Computed values

## CaCu₃(OH)₆Cl₂ in #5
r2SCAN+rVV10 results
remark: the magnetic order is undecided
maximum local magnetic moment: 0.66 μB
J_s: 0.00 T
energy of the lowest non-ferromagnetic order relative to the ferromagnetic state: -34 meV per magnetic atom

## lithium strontium nitride (Li₄SrN₂) in #166
HSE06 hybrid DFT results
calculated VBM–CBM gap: 2.35 eV

## Fe2Ga3 in P4/m
r2SCAN meta-GGA results
mass density: 8.04 g cm⁻³
cohesive energy of the solid: 3.53 eV per atom
electronic density of states at the Fermi level N(E_F): 0.234 per eV per atom

## USbS in #139
r2SCAN+rVV10 results
remark: the magnetic order is undecided
total magnetic moment per atom: 0.94 μB/atom

## Ta3Co8Be3 in Fm-3m
the learned potential PET-OMATPES, at its own relaxed structure and not DFT's results
V_0 (MLIP-relaxed structure): 11.24 Å³/atom
MLFF-predicted E_form after MLFF relaxation: -0.141 eV per atom
energy relative to competing phases from a machine-learning potential at its own optimized geometries: 75 meV/atom

## KNiAu₃(CN)₆ in #149
r2SCAN meta-GGA results
calculated smallest direct gap: 2.25 eV

## MgBeVN3 in Cc
r2SCAN meta-GGA results
total magnetic moment per atom: 0.00 μB/atom

## Ag3CuF6 in I4/m
HSE06 hybrid DFT results
formation energy per atom: -1.30 eV per atom